Q: What does r²SCAN give for Y8C3NSe4 (space group R-3m)?
A: The imaginary part of the interband dielectric function at 3 eV is 4.5 and the imaginary part of the interband dielectric function at 5 eV is 7.7.

Q: What does r²SCAN give for Rh2ZrMg3 (space group Amm2)?
A: The imaginary part of the interband dielectric function at 0.5 eV is 82, the imaginary part of the interband dielectric function at 0.75 eV is 55, the imaginary part of the interband dielectric function at 1 eV is 40, the imaginary part of the interband dielectric function at 1.25 eV is 32, the imaginary part of the interband dielectric function at 1.5 eV is 23 and the imaginary part of the interband dielectric function at 2 eV is 18.

Q: What does r²SCAN give for HfRu2Sb (space group P4/mmm)?
A: The imaginary part of the interband dielectric function at 0.5 eV is 28, the imaginary part of the interband dielectric function at 0.75 eV is 24, the imaginary part of the interband dielectric function at 1 eV is 14, the imaginary part of the interband dielectric function at 1.25 eV is 15, the imaginary part of the interband dielectric function at 1.5 eV is 13 and the imaginary part of the interband dielectric function at 2 eV is 19.

Task: estimate the r²SCAN result for PdTi3N (space group Cmcm).
Answer: imaginary part of the interband dielectric function at 3 eV 11 and imaginary part of the interband dielectric function at 5 eV 9.0

Q: What does r²SCAN give for C14 Re2Nd?
A: The imaginary part of the interband dielectric function at 3 eV is 19 and the imaginary part of the interband dielectric function at 5 eV is 11.

Q: What does r²SCAN give for SnAuNd (space group P6_3/mmc)?
A: The imaginary part of the interband dielectric function at 3 eV is 12 and the imaginary part of the interband dielectric function at 5 eV is 9.3.

Q: What does r²SCAN give for GaIrCa (space group Pnma)?
A: The imaginary part of the interband dielectric function at 3 eV is 10 and the imaginary part of the interband dielectric function at 5 eV is 5.6.

Task: estimate the r²SCAN result for ordered PdSn0.5Ge0.5 (space group Pmc2_1).
Answer: imaginary part of the interband dielectric function at 3 eV 12 and imaginary part of the interband dielectric function at 5 eV 8.4

Q: What does r²SCAN give for Sc2HfTiN4 (space group P2/m)?
A: The imaginary part of the interband dielectric function at 0.5 eV is 9.9, the imaginary part of the interband dielectric function at 0.75 eV is 4.8, the imaginary part of the interband dielectric function at 1 eV is 6.4, the imaginary part of the interband dielectric function at 1.25 eV is 4.3, the imaginary part of the interband dielectric function at 1.5 eV is 3.0 and the imaginary part of the interband dielectric function at 2 eV is 1.8.

Task: estimate the r²SCAN result for Al4Nb2La (space group I4/mmm).
Answer: imaginary part of the interband dielectric function at 3 eV 15 and imaginary part of the interband dielectric function at 5 eV 9.5

Q: What does r²SCAN give for Sc4AuAl3 (space group P4/mmm)?
A: The imaginary part of the interband dielectric function at 3 eV is 12 and the imaginary part of the interband dielectric function at 5 eV is 6.9.

Q: What does r²SCAN give for PdCu2Zn8 (space group Imm2)?
A: The imaginary part of the interband dielectric function at 3 eV is 14 and the imaginary part of the interband dielectric function at 5 eV is 4.4.